First-principles data

Adsorbed H* on the (111) facet of Cu (Fm$\bar{3}$m) (H adsorbed at a mid-terrace hcp site, coordinated to 3 terrace Cu atoms, on unreconstructed stepped (557) with 12.4 Å terraces and close-packed, square-microfacet A steps, one H every 7.6 Å along the step direction) was studied in GGA-PBEsol (remark: converged only to about 0.04 eV), where its change in work function (Φ − Φ$_{clean}$) equals 0.04 eV.